Calculated properties

compound	space group	case	functional	remark	electron work function [eV]
Ru1 Ta5 W4	-	film with its surfaces parallel to the (110) planes, about 9 Å thick, with Cu for the outermost Ru	r2SCAN meta-GGA	-	4.8
C4 Mo1 Ti4(001) slab	I4/m	6.5 Å film	DFT (PBEsol)	-	4.1
Al1 Ga2 N3(110) slab	C222<sub>1</sub>	4.2 Å film	r²SCAN+D3(BJ)-ATM+SOC	doubtful	5.7
Mg3La3Pd2In	P-62m	(10-10) surface, 19.6 Å film	r²SCAN+SOC	-	2.8
Ir1 O4 Ti1(010) slab	Pmn2<sub>1</sub>	9.1 Å film	r2SCAN meta-GGA	-	6.2
Ba3 Ca1 Mg1(010) slab	Cmcm	12.1 Å film	r²SCAN+SOC	-	2.4
SrRhGa	P4/nmm	(100) surface, 4.4 Å film	r²SCAN+SOC	-	3.1
As2 Ca1 Cu2(100) slab	P4/nmm	8.2 Å film	DFT (PBEsol)	-	4.2
Y2TeSe	P63/mmc	(11-20) surface, 4.1 Å film	DFT (PBEsol)	-	3.7
Au1 La1 Si1(11-20) slab	P-6m2	6.5 Å film	MS1	-	3.6
C1 N3 Nb2 V2(11-20) slab	P3m1	5.8 Å film	DFT (PBEsol)	-	3.9
Cu1 In1 Pd2 Sc4(10-10) slab	R-3m	5.4 Å film	HSE06 hybrid DFT	-	3.4
MgLaNi2P2	P-3m1	(11-20) surface, 5.9 Å film	DFT-LDA	-	4.0
Al4 Np1(100) slab	Imma	4.4 Å film	r2SCAN meta-GGA	not the ground state	3.6
C4 Hf1 Mo1 Ti2(010) slab	C2/m	6.2 Å film	r²SCAN+SOC	-	3.9
Au3 Bi2 In2(001) slab	C2/m	11.5 Å film	SG4	-	3.7